Simulation summary

HSE06@PBE run on SrFCl (P63/mmc) finished: calculated band gap = 7.11 eV
DFT-PBE run on (0 1 0) Ga3AlAs4 surface (#8), 4.0 Å thin film finished: electron affinity = 3.56 eV
B3LYP run on Al3GaAs4 (#215) finished: calculated band gap = 2.42 eV [expt.: Ga0.25Al0.75As (alloy, F-43m): band gap = 2.0 eV (300 K, indirect, Schottky barrier photoresponse)]
PET-OMat-S (machine-learned potential) run on CrB (Cmcm), (001) surface, 7.2 Å film finished: surface energy = 3.89 J/m²
PET-OMat-S (machine-learned potential) run on Hf2Ni8AsP3 (Amm2) finished: bulk modulus = 190 GPa
DFT-PBEsol run on (0001) ilmenite-type ZnTiO3 surface, 4.6 Å thin film finished: electron affinity = 3.29 eV
DFT-PBE run on (11-20) HfZrN2 surface (#187), 6.3 Å thin film (remark: doubtful: it includes the strain energy of another functional's geometry) finished: surface energy = 2.52 J/m²
DFT-HSE06 run on MgCdZnS3 (#156), point defect Te_S (next to 3 Cd and 3 Zn), 1 of 12 replaced (remark: doubtful: the step to a band edge, which was taken from another method's bands, may not hold here) finished: calculated widest gap near the Fermi level = 0.927 eV, calculated gap between filled and empty levels = 0.927 eV